DFT results

Tl3WO7 (Cmcm) by r2SCAN → cell volume per atom 13.9 Å³ per atom
LiZn3Ga (Cmcm) by r2SCAN → density ρ 6.02 g/cm^3, energy relative to competing phases 51 meV atom⁻¹, crystal binding energy relative to isolated atoms 1.89 eV per atom, electronic density of states at the Fermi level N(EF) 0.18 per eV per atom